Computed values

| crystal | symmetry | case | theory | remark | result |
|---|---|---|---|---|---|
| vanadium ditelluride | P-6m2 | - | PBEsol+SOC | - | density of electronic states g(E) within roughly 0.2 eV on either side of the Fermi level 0.374 states/eV per atom; max. atomic spin moment ms 0.956 μ_B; maximum absolute site-resolved orbital moment m_orb 0.002 μ_B |
| Fe6InSb | P4/mmm | +1.2% biaxial strain parallel to (001) | r2SCAN meta-GGA | - | density of electronic states g(E) within roughly 0.2 eV on either side of the Fermi level 0.409 states/eV per atom; spin polarization near EF -21.34 %; max. atomic spin moment ms 2.855 μ_B; orbital magnetic moment of the most magnetic element 0.057 μ_B; energy relative to the unstrained structure 1.955 meV/atom; direction-averaged in-plane stress σip (positive for tension) 1.661 GPa |
| TiFe2Al | P4/mmm | -2.25% biaxial strain parallel to (100) | DFT (PBEsol) | - | density of electronic states g(E) within roughly 0.2 eV on either side of the Fermi level 1.074 states/eV per atom; Fermi-surface average of vF 2.053 10⁵ m/s; spin polarization near EF -46.85 %; max. atomic spin moment ms 0.349 μ_B; energy relative to the unstrained structure 14.19 meV/atom; direction-averaged in-plane stress σip (positive for tension) -8.727 GPa |
| LaMnAl | Imma | - | BEEF-vdW | - | density of electronic states g(E) within roughly 0.2 eV on either side of the Fermi level 0.965 states/eV per atom; max. atomic spin moment ms 3.189 μ_B |
| ordered Sc3Al0.5Ga0.5O | Fmmm | uniaxial strain ε = -1% along [010] | DFT (PBEsol) | - | density of electronic states g(E) within roughly 0.2 eV on either side of the Fermi level 0.567 states/eV per atom; energy relative to the unstrained structure 1.037 meV/atom; uniaxial stress (+ tensile, − compressive) -2.067 GPa |
| BaRhSO6 | P312 | - | r2SCAN meta-GGA | doubtful: the average over energy may be far from the value at the Fermi level itself, and can even change the other way | density of electronic states g(E) within roughly 0.2 eV on either side of the Fermi level 0.391 states/eV per atom |
| Hf5Sb4 | I4/m | - | DFT (PBEsol) | - | density of electronic states g(E) within roughly 0.2 eV on either side of the Fermi level 0.929 states/eV per atom |
| Cs2NbBr4I2 | I4/mmm | - | r2SCAN meta-GGA | - | density of electronic states g(E) within roughly 0.2 eV on either side of the Fermi level 1.167 states/eV per atom |